Computed values

When a Si₂Ge-back-bonded Ge dangling bond near the interface of SiO2 with strain-free Si0.25Ge0.75(001) (1.4 Å into the Si0.25Ge0.75 from interface 1, total charge +1, reaction: Ge-H + H in a bond of the channel → bare Ge + H2) is calculated with HISS (remark: one path at one site in one model; the same calculation in HSE06 missed its lab check), the energy of the transition state measured from the separated neutral dangling bond, H2 gas molecule and hole at the top of the Si0.25Ge0.75 valence band is 1.01 eV and the EFS relative to isolated DB⁰ + H2(g) + h⁺ at the Si0.25Ge0.75 VBM is 0.05 eV.